Computed values

1. ZnTe (F-43m) with Cu replacing 3.12% of the Zn atoms (5.6×10²⁰ cm⁻³), without spin-orbit coupling, r2SCAN+rVV10 cell size and shape kept as before doping, periodically spaced neutral dopants: TASK on r2SCAN geometries (remark: not checked against measurements) ε_v − ε_F for the undoped host with a jellium background at matched hole concentration 0.164 eV
2. an O vacancy holding one H in amorphous In-Ga-Sn oxide (In:Ga:Sn = 1:1:1), 6 sampled sites that can trap electrons, Fermi level at the conduction band minimum: r²SCAN (remark: a learned potential made the glass; not checked against measurements) fraction of sites where charge state +1 has the lowest formation energy 100 %
3. amorphous InGaZnO4 of low density (5.24 g/cm³), O atom (of those within 4 Å) whose 1s level changes most at an O vacancy (charge +2): r2SCAN with half a core hole (remark: such values missed their lab check; a learned potential made the glass; some sites aren't minima in HSE06; most sites include a lasting rearrangement of the glass) O K-edge onset (σ = 0.25 Mb, 1 eV broadening, calibrated to expt. ZnO peak, avg. of 35 sites) 531.61 eV, min E_onset of the O K edge (35 sites, σ_abs = 0.25 Mb, broadening 1 eV, aligned to exp. ZnO peak) 530.55 eV, onset energy E_onset of the O K absorption edge at 0.25 Mb (largest of 35 site values, 1 eV broadening, calibrated against the measured ZnO peak) 532.56 eV, standard deviation (1σ) of the O K-edge absorption onset over 35 sites 0.62 eV, photon energy at which the O K-edge cross-section first reaches 0.25 Mb, averaged over the 3 sites bonded to 1 Ga and 2 Zn (1 eV broadening, calibrated to the measured ZnO peak) 531.68 eV, photon energy at which the O K-edge cross-section first reaches 0.25 Mb, averaged over the 3 sites bonded to 2 In and 1 Ga (1 eV broadening, calibrated to the measured ZnO peak) 531.51 eV
4. diamond cubic Si (Fd-3m), interstitial Be, charge +1, spin 1/2, about D3d symmetry, nucleus: Si with 4 Si at 2.35 to 2.36 Å, 3.56 Å from the atom with the most spin, mean of 6 alike: HSE06 (remark: the isotropic part lacks core polarization) weakest principal silicon-29 hyperfine coupling -26.8 MHz, ²⁹Si A-tensor principal component of second-largest magnitude -26.9 MHz, largest-magnitude principal value of the ²⁹Si hyperfine tensor -32.1 MHz
5. alpha-cristobalite SiO2 (101) surface carrying 4.9 × 10¹⁴ single silanols/cm², band of the O-H stretch of hydrogen-bonded OH bonded to Si (one mode per cell) at the reacting site after the step O-HfCl3* + O → O-HfOCl2* + Cl (earlier: HfCl4 binds at O-H and loses Cl as HCl), cell covering 1.6 square nanometres: rev-vdW-DF2 (remark: such values missed their lab check in r2SCAN+rVV10; the product may have lower forms) harm. freq. 3105 cm⁻¹
6. an O vacancy with added NH near the interface of amorphous SiO2 on amorphous InGaZnO4, 0.7 Å into the amorphous InGaZnO4 from interface 2: HISS (remark: one site in one model; a metastable level in HSE06; the passivant doesn't stay bonded at the defect; the same calculation in HSE06 missed its lab check) (+2/+1) charge transition level above the a-InGaZnO4 VBM 2.39 eV, (+1/0) charge transition level above the a-InGaZnO4 VBM 1.70 eV
7. Al4Sb3As (P-43m), point defect Zn_i, ordered alloy: r2SCAN+rVV10 with HSE06 band edges (remark: a further charge may be stable; a lower state may be missing) q_min (lowest stable charge state) 0.00 e
8. zircon-type HfSiO4, point defect Sc_Hf, spin-1/2 center with charge 0 and roughly C1 symmetry: HSE06 (remark: a lower, rearranged state exists) summed spin population Σρ(Hf) -0.01 electrons, summed spin population Σρ(O) 1.03 electrons, summed spin population Σρ(Sc) 0.00 electrons, summed spin population Σρ(Si) -0.01 electrons
9. adsorbed Al(CH3)2Cl on the aluminum-terminated (100) surface of RuAl already bearing 6.5 CH3 per square nanometer, 1.07 nm² of surface per periodic cell: optB88-vdW//rev-vdW-DF2 (remark: a rough estimate, and no saddle) energy required to push the molecule through the adsorbed layer, relative to the gas 0.20 eV
10. gas-phase reaction TiCl4 + HBr → TiBrCl3 + HCl: PW6B95-D3(BJ)//ωB97X-D3(BJ) (remark: the same calculation in ωB97M-V missed its lab check on transition metals' reaction enthalpies) enthalpy change of the reaction at 298 K -1.3 kJ/mol
11. 4H-SiC(0001) with a monolayer of H (one on each outermost Si atom), etch step (*C)SiH3 → *CH + SiH2(g) (SiH2 leaving; once the site has reacted with 2 H2), computational cell spanning 0.98 nm² in the surface plane: r2SCAN+rVV10 (remark: may include the relief of strain in an etched pit; on the hexagonally stacked one of this polytype's two terraces) equilibrium length of the product's new C-H bond 1.08 Å
12. reaction AlH(N(CH3)2)* → AlH* + N(CH3)2* on Al/Cu-terminated η2-CuAl(001) (axes b < c < a): harmonic transition-state theory on optB88-vdW//rev-vdW-DF2 (remark: the same calculation in rev-vdW-DF2 missed its lab check on barriers) log10 of the rate constant of the forward reaction in s⁻¹ at 200 °C 2.3, log10 of the rate constant of the forward reaction in s⁻¹ at 300 °C 4.2, log10 of the rate constant of the forward reaction in s⁻¹ at 400 °C 5.5, lg(k_rev/s⁻¹) at 300 °C, site-normalised, unit coverages 6.7
13. wurtzite ZnO(10-10) face after fluorination to 11.9 F atoms per nm², surface F atom (bonded to 3 Zn; 3.0 Å below the adsorbate-free surface's top heavy atom; one of 2 alike) beside reacted HCl (split into Cl (on Zn) and H (on O)), at a coverage of 0.75/nm²: HSE06 ΔSCF on r2SCAN+rVV10 geometries (remark: its lab check passed, but had no case like this; the surface is metastable, as it has a lower form; other products may be lower) F 1s core-level binding energy (CLBE, from the surface's pre-adsorption vacuum level, aligned to one measured peak) 691.23 eV
14. ZrCp(NMe2)3 adsorbed on hydroxylated β-Ga2O3(010), with 5.8 terminal OH and 5.8 bridging OH per nm², undissociated, 0.73 molecules/nm²: r2SCAN+rVV10 slab deformation energy 0.15 eV, adsorbate contribution to the deformation energy 0.13 eV, interaction energy between the deformed adsorbate and the deformed surface -1.54 eV, nonlocal correlation contribution to the adsorption energy (dispersion) -0.70 eV
15. W (Im-3m), Ge randomly substituted for W, defect-to-lattice-site ratio 6.0:100, frozen ions, orientationally averaged: r2SCAN + Kubo-Greenwood on PBEsol geometries (remark: spin-orbit coupling, which is left out, would probably raise it) residual electrical resistivity 76.0 μΩ cm, residual resistivity per unit defect concentration 13 μΩ cm per % of sites
16. chlorinated α-Al2O3(0001), with 5.1 terminal Cl and 5.1 bridging OH per nm², C atom (in C9H24HfN3; bonded to 3 H and N; one of 3 alike) of the adsorbed product of the step O-H* + Hf(NEtMe)4 → O-Hf(NEtMe)3* + HNEtMe, at a coverage of 0.73/nm²: HSE06 ΔSCF on r2SCAN+rVV10 geometries (remark: its lab check passed, but had no case like this; the product may have lower forms) C 1s core-level binding energy (CLBE, from the surface's pre-adsorption vacuum level, aligned to one measured peak) 292.22 eV
17. baddeleyite-type HfO2, nearest-neighbor Sn_Hf–O_i pair, charge +1, spin 1/2, about C1 symmetry, nucleus: O with 1 Sn at 2.05 Å and 2 Hf at 2.07 to 2.15 Å, 3.3 Å from the atom with the most spin: DD-PBE0 on HSE06 geometries isotropic hyperfine interaction with the oxygen-17 nucleus -4.01 MHz, axial component of the ¹⁷O hyperfine tensor, (A∥ − A_iso)/2 -2.24 MHz, ¹⁷O C_Q -4.02 MHz, net unpaired spin inside the atomic Voronoi polyhedron 0.012 electrons
18. a-In-Zn-O (cation ratio In:Zn = 1:2), O atom (neighbours Zn at 1.94 Å (which has 4 O), Zn at 1.98 Å (4 O), Zn at 2.00 Å (4 O), In at 2.16 Å (6 O)), no defects, quench #3: r2SCAN ΔSCF (remark: not checked against measurements; a learned potential made the glass) O 1s core-level shift (CLS) from the mean O binding energy in the pristine film 0.43 eV
19. amorphous In-Ga-Zn oxide (In:Ga:Zn = 2:1:1), O atom (bonded to 3 In and 1 Zn; 4.00 Å from the defect) at an O vacancy (charge 0; the missing O was bonded to 1 In and 2 Ga; nearest metals In at 1.6 Å, Ga at 1.7 Å, Ga at 2.2 Å, Zn at 3.4 Å and Zn at 3.5 Å): HSE06 on r2SCAN geometries (remark: such values missed their lab check; a learned potential made the glass) ¹⁷O quadrupole coupling constant (C_Q) -2.62 MHz
20. TaAl3 (I4/mmm), D0_22, constant P = −2 GPa, shear in the [010] direction on the (001) plane, other stress components relaxed, stress and strain relative to the hydrostatic reference: r²SCAN true stress in shear at 1.4% strain 1.57 GPa, true stress in shear at 3.5% strain 3.88 GPa, true stress in shear at 7% strain 7.55 GPa, true stress in shear at 10.5% strain 10.8 GPa, true stress in shear at 14% strain 13.6 GPa, true stress in shear at 17.5% strain 15.7 GPa
21. 2H-MoSe2:S (P63/mmc, [S] = 3.2×10²⁰ cm⁻³, 1% of Se sites), non-SOC calculation, bulk layered phase, ordered array of charge-neutral dopants, undoped lattice constants from r2SCAN+rVV10: r2SCAN on r2SCAN+rVV10 geometries (remark: not checked against measurements) number of free carriers each dopant contributes to the host bands 0.00
22. wurtzite GaN, point defect Pb_Ga, q = -1: PBEsol on-site IFC of Pb (softest axis) 13.8 eV/Å², on-site force constant of Pb along the intermediate principal axis 13.9 eV/Å², on-site IFC of Pb (stiffest axis) 13.9 eV/Å²
23. HfZrO4 (Pc), Si on Hf's site next to interstitial H, polar orthorhombic phase, Hf and Zr in alternate (001) planes, charge 0, spin 1/2, about C1 symmetry: r2SCAN on HSE06 geometries (remark: this charge is never the stable one) summed spin population Σρ(H) 0.22 electrons, summed spin population Σρ(Hf) 0.01 electrons, summed spin population Σρ(O) 0.35 electrons, summed spin population Σρ(Si) 0.39 electrons, summed spin population Σρ(Zr) 0.03 electrons
24. a bilayer of BiTeCl (Cl-Bi-Te from the bottom) on BiTeCl (Te-Bi-Cl from the bottom) with its upper layer shifted 7/12 of the cell's long diagonal from AbC CaB stacking, sites lettered from the bottom, anions in capitals, AbC AbC is at 1/3: r2SCAN+rVV10 (remark: not checked against measurements) energy difference ΔE from the AbC AbC configuration 1.99 meV per unit cell, interlayer spacing d (between the facing atomic planes) 2.783 Å
25. adsorbate-free rutile-type GeO2(110), ordered monolayer of the thiol C8H18S (R-SH → RS* + H*, R = octyl, H* on a surface anion), 3-molecule cell, 4.2 molecules/nm²: BEEF-vdW on rev-vdW-DF2 geometries (remark: this kind of calculation missed its lab check; sensitive to the slab's thickness; such changes were mostly too negative; not every molecule is bonded to the surface; protons moved, so the layer isn't quite the equation's product) work function shift relative to the uncoated surface, from the vacuum potential step in the absence of band bending -1.68 eV
26. the reaction Ru(CH2CHCH2)2(cod)* + H* → Ru(CH2CHCH2)(cod)* + CH3CHCH2* on Ru(0001) precovered with 10.1 H per nm², 1.59 nm² cell, cod: 1,5-cyclooctadiene: optB88-vdW//rev-vdW-DF2 (remark: the same calculation in rev-vdW-DF2 missed its lab check on clean surfaces' barriers; the search may have missed a lower arrangement of the layer; only an estimate, as no saddle converged; the clean surface's cell may differ in width) transition-state destabilisation relative to the clean surface, both energies referenced to the gas (positive = less stable) 0.28 eV
27. the gas-phase ligand exchange MoI4 + BCl3 → MoClI3 + BCl2I: transition-state theory with Eckart tunneling on PBE0-D3(BJ)//ωB97X-D3(BJ) (remark: not checked against measurements) log10 k_HPL at 100 °C (k in cm³/molecule/s) -19.3, log10 k_HPL at 200 °C (k in cm³/molecule/s) -18.2, log10 k_HPL at 300 °C (k in cm³/molecule/s) -17.5, log10 k_HPL at 400 °C (k in cm³/molecule/s) -17.0
28. a-In-Zn-O (cation ratio In:Zn = 1:5), O atom (bonded to 4 Zn; 3.41 Å from the defect) (the higher in coupling of 2 such) at interstitial H (charge +1; as a hydroxyl; nearest metals Zn at 2.2 Å, Zn at 2.4 Å, Zn at 2.6 Å, Zn at 2.7 Å and In at 2.8 Å): HSE06 on r2SCAN geometries (remark: such values missed their lab check; a learned potential made the glass) ¹⁷O quadrupole coupling constant (C_Q) 3.20 MHz
29. amorphous indium gallium zinc oxide with an atomic ratio of In:Ga:Zn = 1:3:6, O atom (bonded to 1 In, 1 Ga and 2 Zn; to 1 In, 2 Ga and 1 Zn without the defect; 3.92 Å from the defect) at interstitial H (charge +1; as a hydroxyl; nearest metals Zn at 2.4 Å, Zn at 2.4 Å, Zn at 2.5 Å, In at 2.8 Å and Ga at 2.8 Å): LAK on r2SCAN geometries (remark: such values missed their lab check; a learned potential made the glass; includes a lasting rearrangement of the glass) ¹⁷O quadrupole coupling constant (C_Q) -1.95 MHz
30. TS of the ligand exchange CoCl2(g) + SiH2I2(g) → CoClI(g) + SiH2ClI(g), quartet pathway: ωB97X-D3(BJ) d(Co–Cl) of the breaking bond 2.37 Å, Mayer bond index of the breaking Co···Cl bond 0.47, d(Si–I) of the breaking bond 2.72 Å, Mayer bond index of the breaking Si···I bond 0.70, length of the developing cobalt–iodine bond 2.61 Å, Mayer bond order of the incipient Co···I bond 0.62
31. alpha-Ge, nearest-neighbor C_Ge–N_Ge pair, at the measured lattice, charge 0, spin 1/2, about C3v symmetry, nucleus: Ge with 4 Ge at 2.44 to 2.50 Å, 3.88 Å from the atom with the most spin, mean of 6 alike: DD-PBE0 on HSE06 geometries net unpaired spin inside the atomic Voronoi polyhedron 0.009 electrons
32. gas-phase reaction Al(CH3CH(CH3)O)(CH3)2 + Si(OH)3(Si(OH)3) → Al(CH3CH(CH3)O)(Si(OH)3)(CH3) + Si(OH)3(CH3), second reactant: a molecular model of an oxygen vacancy, which is an Si-Si bond; surface modeled: silica: ωB97X-D3(BJ) (remark: another of the model's groups binds in the highest saddle, which may lie too low) S(TS) − ΣS(isolated starting reactants) at 298 K and 1 bar for step 1 of 2 on the singlet path -263.8 J/(mol K), zero-point vibrational energy (ZPVE) of the transition state relative to the separated reactants for singlet step 1 of 2 13.6 kJ/mol